Computed values

[r²SCAN] Nb at the Σ7 (321)[-111] symmetric tilt grain boundary in bcc Mo, one solute atom per 0.93 nm² (remark: only its sign was checked against measurements): change in ideal work of separation per segregant atom, Rice-Wang thermodynamic model, segregant at its most favourable site on either fracture surface (negative if embrittling) = 0.13 eV, ΔW_sep (solute at its lowest-energy fracture-surface site) = 0.02 J m⁻²
[GGA-PBEsol] Ge at the Σ5 (310)[001] symmetric tilt grain boundary in fcc Cu, one solute atom per 0.81 nm² (remark: only its sign in r2SCAN was checked against measurements): change in ideal work of separation per segregant atom, Rice-Wang thermodynamic model, segregant at its most favourable site on either fracture surface (negative if embrittling) = -0.53 eV